Computed values

Calculations on Si2Cl6/NiSi2(111) (Si termination, PF3 precoverage 1.7 nm⁻²) (in-plane cell area 1.15 nm²) with rev-vdW-DF2 yield a r(Cl–Si) within the adsorbate of 2.05 Å and a length of the Si–Si bond in the adsorbed state of 2.34 Å.